## aqueous-phase Zn–O bond scission by H2SO4 in the Zn(OH)(H2O)2–OZn(OH)(H2O)2 cluster model of In-, Ga-, Zn- or Sn-based oxides (IGZO, ITO, etc.), microsolvated by 3 additional H2O, c(preassociated etchant) = 1 mol/L, entering ligand first adds to the metal center
ωB97M-V/C-PCM//B3LYP-D4 results
remark: this method missed its lab check; the metal has fewer neighbors than in many solids, so may react far more easily than its film; the metal may hold too few waters; ωB97M-V's barriers on metals are below measured ones; forms with a further bridge, which can be much lower, were left out
Gibbs free energy barrier at 25 °C (largest rise from the reactants or any preceding minimum): 36.1 kJ/mol
log10 of the reaction rate per bond in 1/s from the Eyring equation at 25 °C with the preassociated etchant complex at 1 M: 6.5

## hydrolytic cleavage of the Si–H bond in Si(SiH3)F2-H (a cluster representing silicon) in liquid water, alternative associative route rather than the lowest found, in neat water with 3 additional explicit waters
LC-ωPBE-D3(BJ)/SMD//B3LYP-D4 results
remark: this method missed its lab check
Gibbs free energy barrier at 25 °C (largest rise from the reactants or any preceding minimum): 67.3 kJ/mol

## aqueous cleavage of the B-O bond of [B(OH)3-OSiH3]⁻ (a cluster model of borosilicate glass) by HF with H3O⁺, 3 further explicit waters, etchant at 1 mol/L, its parts already together, dissociative path
ωB97M-V/C-PCM//B3LYP-D4 results
remark: this method missed its lab check
Gibbs free energy barrier at 25 °C (largest rise from the reactants or any preceding minimum): 37.5 kJ/mol
log10 of the reaction rate per bond in 1/s from the Eyring equation at 25 °C with the preassociated etchant complex at 1 M: 6.2

## the aqueous cleavage of the Mo-O bond of MoO2(OH)-OMoO2OH (a cluster model of MoO3) by H3PO4, 3 further explicit waters, etchant at 1 mol/L, a path on which the metal first binds the new group
ωB97M-V/SMD//B3LYP-D4 results
remark: this method missed its lab check; the metal has fewer neighbors than in many solids, so may react far more easily than its film; the metal may hold too few waters; ωB97M-V's barriers on metals are below measured ones; forms with a further bridge, which can be much lower, were left out
Gibbs free energy barrier at 25 °C (largest rise from the reactants or any preceding minimum): 29.2 kJ/mol
log₁₀(k_TST/s⁻¹) per bond (25 °C, [etchant] = 1 M): 7.7

## cleavage of the Si–N bond of the silicon nitride cluster model Si(NHSiH3)2F-NHSiH3 by HCl in aqueous solution, associative alternative to the most favorable pathway found, 1 M etchant as a preformed complex, 3 added explicit waters
ωB97M-V/C-PCM//B3LYP-D4 results
remark: this method missed its lab check; ωB97M-V's Si-N barriers are far below those from measured etch rates
Gibbs free energy barrier at 25 °C (largest rise from the reactants or any preceding minimum): 60.8 kJ/mol

## the aqueous cleavage of the Si-N bond of Si(CH3)(NH2)2-NHSiH3 (a cluster model of SiCN) by HF with H3O⁺, 3 further explicit waters, etchant at 1 mol/L, its parts already together, associative path
PBE0-D3(BJ)/SMD//B3LYP-D4 results
remark: this method missed its lab check; probably overstates the barrier, as another protonated group would leave first; another path, with a much lower barrier, may be taken instead; ωB97M-V's Si-N barriers are far below those from measured etch rates
Gibbs free energy barrier at 25 °C (largest rise from the reactants or any preceding minimum): 43.5 kJ/mol
log10 of the reaction rate per bond in 1/s from the Eyring equation at 25 °C with the preassociated etchant complex at 1 M: 5.2

## wet-etch reaction in which liquid water breaks the Si-Si bond of silicon modeled as a Si(SiH3)3-SiH3 cluster, adduct-free direct route in pure H₂O, 3 explicit waters in addition to the reactants
PBE0-D3(BJ)/SMD//B3LYP-D4 results
remark: this method missed its lab check
Gibbs free energy barrier at 25 °C (largest rise from the reactants or any preceding minimum): 151.0 kJ/mol
log10(k_Eyring/s⁻¹) per bond at 25 °C in pure water: -13.7

## Si–N bond cleavage in Si(OSiH3)2(OH)-NHSiH3 (silicon oxynitride cluster model) via acid hydrolysis with H3O⁺ in water, 1 M etchant, 3 more waters treated explicitly, associative channel
r2SCAN-D4/SMD//B3LYP-D4 results
remark: this method missed its lab check; ωB97M-V's Si-N barriers are far below those from measured etch rates
Gibbs free energy barrier at 25 °C (largest rise from the reactants or any preceding minimum): 49.7 kJ/mol
log₁₀(k_TST/s⁻¹) per bond (25 °C, [etchant] = 1 M): 4.1

## the aqueous cleavage of the Si-N bond of Si(NH2)3-NH2 (a cluster model of silicon nitride) by H2O2 (keeping its O-O bond), 3 further explicit waters, etchant at 1 mol/L, associative path
DLPNO-CCSD(T)/CBS//B3LYP-D4 plus ωB97M-V/SMD solvation results
remark: this method missed its lab check; ωB97M-V's Si-N barriers are far below those from measured etch rates
Gibbs free energy barrier at 25 °C (largest rise from the reactants or any preceding minimum): 58.9 kJ/mol
log₁₀(k_TST/s⁻¹) per bond (25 °C, [etchant] = 1 M): 2.5

## SiF3-OGe(OH)3 + HF2⁻ reaction (aqueous, Si-O cleavage, SiGe oxide cluster model), extra explicit waters: 3, etchant: 1 M, mechanism: associative, path: alternative to the lowest found
LC-ωPBE-D3(BJ)/SMD//B3LYP-D4 results
remark: this method missed its lab check; rough, as a constrained structure stands in for a saddle
Gibbs free energy barrier at 25 °C (largest rise from the reactants or any preceding minimum): 29.9 kJ/mol

## the aqueous cleavage of the Ge-S bond of Ge(OH)3-SGeH3 (a cluster model of sulfur-passivated germanium) by HF2⁻, 3 further explicit waters, etchant at 1 mol/L, associative path
LC-ωPBE-D3(BJ)/SMD//B3LYP-D4 results
remark: this method missed its lab check
Gibbs free energy barrier at 25 °C (largest rise from the reactants or any preceding minimum): 69.9 kJ/mol
log₁₀(k_TST/s⁻¹) per bond (25 °C, [etchant] = 1 M): 0.6

## the aqueous cleavage of the Si-Cl bond of Si(SiH3)3-Cl (a cluster model of silicon after a halogen's etch) by F⁻, 3 further explicit waters, etchant at 1 mol/L, associative path
PBE0-D3(BJ)/SMD//B3LYP-D4 results
remark: this method missed its lab check; rough, as its top isn't a saddle
Gibbs free energy barrier at 25 °C (largest rise from the reactants or any preceding minimum): 48.8 kJ/mol
log₁₀(k_TST/s⁻¹) per bond (25 °C, [etchant] = 1 M): 4.3

## aqueous cleavage of the Si-O bond of Si(OSi(OH)3)2F-OSi(OH)3 (a cluster model of SiO2) by water, associative pathway in pure water, 3 extra explicit H2O
r2SCAN-D4/SMD//B3LYP-D4 results
remark: this method missed its lab check
Gibbs free energy barrier at 25 °C (largest rise from the reactants or any preceding minimum): 63.2 kJ/mol
log10(k_Eyring/s⁻¹) per bond at 25 °C in pure water: 1.7

## the aqueous cleavage of the Ge-Si bond of Ge(SiH3)(OH)2-SiH3 (a cluster model of SiGe) by water (helped by NH3), 3 further explicit waters, etchant at 1 mol/L, an alternative to the lowest path found, direct path with no adduct
ωB97M-V/SMD//B3LYP-D4 results
remark: this method missed its lab check; ωB97M-V's barriers for Ge and SiGe are far above those from measured etch rates
Gibbs free energy barrier at 25 °C (largest rise from the reactants or any preceding minimum): 111.4 kJ/mol

## Si–N bond cleavage by F⁻ in the silicon nitride cluster model Si(OH)3-NH2 in aqueous solution, 1 M etchant, 2 more waters treated explicitly, associative channel
LC-ωPBE-D3(BJ)/SMD//B3LYP-D4 results
remark: this method missed its lab check; ωB97M-V's Si-N barriers are far below those from measured etch rates
Gibbs free energy barrier at 25 °C (largest rise from the reactants or any preceding minimum): 41.6 kJ/mol
log₁₀(k_TST/s⁻¹) per bond (25 °C, [etchant] = 1 M): 5.5

## breaking of the Si-O bond of Si(OH)3-OH with HF as the aqueous etchant, 1 further explicit water, etchant at 1 mol/L, associative path
r2SCAN-D4/SMD//B3LYP-D4 results
remark: this method missed its lab check
Gibbs free energy barrier at 25 °C (largest rise from the reactants or any preceding minimum): 70.6 kJ/mol
log₁₀(k_TST/s⁻¹) per bond (25 °C, [etchant] = 1 M): 0.4

## aqueous-phase Si–H bond scission by HF in the native silicon oxide model cluster Si(OSiH3)3-H, 1 M etchant, 3 more waters treated explicitly, associative channel
ωB97M-V/SMD//B3LYP-D4 results
remark: this method missed its lab check
Gibbs free energy barrier at 25 °C (largest rise from the reactants or any preceding minimum): 83.3 kJ/mol
log₁₀(k_TST/s⁻¹) per bond (25 °C, [etchant] = 1 M): -1.8
log10 of the dilute-limit bimolecular TST rate constant per bond in M⁻¹ s⁻¹ at 25 °C: -1.8

## the aqueous oxidation of the Si-Ge bond of Si(OH)3-GeH3 (a cluster model of SiGe) by H2O2, 3 further explicit waters, etchant at 1 mol/L, an alternative to the lowest path found, multistep oxidation
LC-ωPBE-D3(BJ)/SMD//B3LYP-D4 results
remark: this method missed its lab check; ωB97M-V's barriers for Ge and SiGe are far above those from measured etch rates
Gibbs free energy barrier at 25 °C (largest rise from the reactants or any preceding minimum): 116.6 kJ/mol

## aqueous cleavage of the Si-Si bond of Si(SiH3)(NH2)(OH)-SiH3 (a cluster model of silicon with nitrogen) by OH⁻, 1 M etchant, 3 more waters treated explicitly, associative channel
PBE0-D3(BJ)/SMD//B3LYP-D4 results
remark: this method missed its lab check
Gibbs free energy barrier at 25 °C (largest rise from the reactants or any preceding minimum): 52.8 kJ/mol
log₁₀(k_TST/s⁻¹) per bond (25 °C, [etchant] = 1 M): 3.5

## the aqueous cleavage of the Sn-O bond of Sn(OH)3-OSn(OH)2CH3 (a cluster model of a tin-oxo resist) by HCl, 3 further explicit waters, etchant at 1 mol/L, its parts already together, a path on which the metal first binds the new group
PBE0-D3(BJ)/SMD//B3LYP-D4 results
remark: this method missed its lab check; the metal has fewer neighbors than in many solids, so may react far more easily than its film; the metal may hold too few waters; ωB97M-V's barriers on metals are below measured ones; forms with a further bridge, which can be much lower, were left out
Gibbs free energy barrier at 25 °C (largest rise from the reactants or any preceding minimum): 26.5 kJ/mol
log10 of the reaction rate per bond in 1/s from the Eyring equation at 25 °C with the preassociated etchant complex at 1 M: 8.1

## cleavage of the Y–O bond of Y(OH)2(H2O)–OSi(OH)3, a molecular model of yttrium silicate, by HF together with H3O⁺ in water, microsolvated by 3 additional H2O, c(preassociated etchant) = 1 mol/L, entering ligand first adds to the metal center
PBE0-D3(BJ)/SMD//B3LYP-D4 results
remark: this method missed its lab check; the metal has fewer neighbors than in many solids, so may react far more easily than its film; the metal may hold too few waters; ωB97M-V's barriers on metals are below measured ones; forms with a further bridge, which can be much lower, were left out
Gibbs free energy barrier at 25 °C (largest rise from the reactants or any preceding minimum): 39.7 kJ/mol
log10 of the reaction rate per bond in 1/s from the Eyring equation at 25 °C with the preassociated etchant complex at 1 M: 5.8

## splitting of the germanium model compound GeH2(GeH3)-GeH3 at the Ge-Ge bond by the H2F3⁻ anion in water, plus 3 explicit H2O, etchant conc. 1 M, proceeding directly with no adduct on a path other than the lowest found
ωB97M-V/C-PCM//B3LYP-D4 results
remark: this method missed its lab check; ωB97M-V's barriers for Ge and SiGe are far above those from measured etch rates
Gibbs free energy barrier at 25 °C (largest rise from the reactants or any preceding minimum): 163.9 kJ/mol

## neutral hydrolysis of the Si–N bond in SiH3-NHSiH3 (a cluster model of H-rich nitride or polysilazane) in aqueous solution, alternative associative route rather than the lowest found, in neat water with 3 additional explicit waters
ωB97M-V/SMD//B3LYP-D4 results
remark: this method missed its lab check; ωB97M-V's Si-N barriers are far below those from measured etch rates
Gibbs free energy barrier at 25 °C (largest rise from the reactants or any preceding minimum): 107.6 kJ/mol

## oxidation of SiH(GeH3)F–GeH3 (SiGe model cluster) at the Si–Ge bond by CH3COOOH(aq), 3 more waters included explicitly, 1 mol dm⁻³ etchant, oxidation proceeds stepwise
LC-ωPBE-D3(BJ)/SMD//B3LYP-D4 results
remark: this method missed its lab check; ωB97M-V's barriers for Ge and SiGe are far above those from measured etch rates
Gibbs free energy barrier at 25 °C (largest rise from the reactants or any preceding minimum): 94.0 kJ/mol
log₁₀(k_TST/s⁻¹) per bond (25 °C, [etchant] = 1 M): -3.7

## the aqueous cleavage of the Si-N bond of Si(NH2)2(OH)-NH2 (a cluster model of silicon nitride) by HF, 3 further explicit waters, etchant at 1 mol/L, associative path
r2SCAN-D4/SMD//B3LYP-D4 results
remark: this method missed its lab check; ωB97M-V's Si-N barriers are far below those from measured etch rates
Gibbs free energy barrier at 25 °C (largest rise from the reactants or any preceding minimum): 24.4 kJ/mol
log₁₀(k_TST/s⁻¹) per bond (25 °C, [etchant] = 1 M): 8.5

## the aqueous cleavage of the Ge-Cl bond of Ge(OH)3-Cl by OH⁻, 3 further explicit waters, etchant at 1 mol/L, an alternative to the lowest path found, associative path
r2SCAN-D4/SMD//B3LYP-D4 results
remark: this method missed its lab check
Gibbs free energy barrier at 25 °C (largest rise from the reactants or any preceding minimum): 31.4 kJ/mol

## aqueous cleavage of the Zn-O bond of Zn(OH)(H2O)2-OGa(OH)2(H2O) (a cluster model of an oxide of In, Ga, Zn or Sn, such as IGZO or ITO) by oxalic acid, explicit solvation by 3 extra H2O, etchant conc. 1 M, alternate mechanism to the lowest found, via initial addition of the new ligand to the metal
r2SCAN-D4/SMD//B3LYP-D4 results
remark: this method missed its lab check; rough, as a constrained structure stands in for a saddle; the metal has fewer neighbors than in many solids, so may react far more easily than its film; the metal may hold too few waters; ωB97M-V's barriers on metals are below measured ones; forms with a further bridge, which can be much lower, were left out
Gibbs free energy barrier at 25 °C (largest rise from the reactants or any preceding minimum): 26.9 kJ/mol

## cleavage of the Si–N bond of the silicon nitride cluster model Si(NHSiH3)3-NH2 by HCl in aqueous solution, direct mechanism without adduct formation, not the lowest-energy route found, 3 extra explicit waters, 1 mol L⁻¹ pre-associated etchant
ωB97M-V/C-PCM//B3LYP-D4 results
remark: this method missed its lab check; ωB97M-V's Si-N barriers are far below those from measured etch rates
Gibbs free energy barrier at 25 °C (largest rise from the reactants or any preceding minimum): 69.5 kJ/mol

## the aqueous cleavage of the Ge-H bond of GeH(GeH3)F-H (a cluster model of germanium) by HF2⁻, 3 further explicit waters, etchant at 1 mol/L, an alternative to the lowest path found, associative path
r2SCAN-D4/SMD//B3LYP-D4 results
remark: this method missed its lab check; rough, as a constrained structure stands in for a saddle; ωB97M-V's barriers for Ge and SiGe are far above those from measured etch rates
Gibbs free energy barrier at 25 °C (largest rise from the reactants or any preceding minimum): 105.6 kJ/mol

## H3PO4-assisted hydrolysis of the Si–N bond of Si(NH2)-NH at a corner of the Si4(NH)6 cage (silicon nitride cluster model, other corners H-terminated) in aqueous solution, 1 M etchant, 3 more waters treated explicitly, associative channel
r2SCAN-D4/SMD//B3LYP-D4 results
remark: this method missed its lab check; ωB97M-V's Si-N barriers are far below those from measured etch rates
Gibbs free energy barrier at 25 °C (largest rise from the reactants or any preceding minimum): 16.0 kJ/mol
log₁₀(k_TST/s⁻¹) per bond (25 °C, [etchant] = 1 M): 10.0

## oxidation of the Si–H bond in the silicon cluster model Si(SiH3)3–H by aqueous HOCl, 3 extra explicit waters, c(etchant) = 1 mol/L, oxidation in one step
ωB97M-V/SMD//B3LYP-D4 results
remark: this method missed its lab check; B3LYP-D4 and ωB97M-V disagree, so the saddle may be misplaced
Gibbs free energy barrier at 25 °C (largest rise from the reactants or any preceding minimum): 146.9 kJ/mol
log₁₀(k_TST/s⁻¹) per bond (25 °C, [etchant] = 1 M): -12.9
log10 of the dilute-limit bimolecular TST rate constant per bond in M⁻¹ s⁻¹ at 25 °C: -12.9

## the aqueous cleavage of the Ge-O bond of Ge(OH)3-OGeH3 (a cluster model of GeO2) by OH⁻, 3 further explicit waters, etchant at 1 mol/L, associative path
PBE0-D3(BJ)/SMD//B3LYP-D4 results
remark: this method missed its lab check
Gibbs free energy barrier at 25 °C (largest rise from the reactants or any preceding minimum): 38.9 kJ/mol
log₁₀(k_TST/s⁻¹) per bond (25 °C, [etchant] = 1 M): 6.0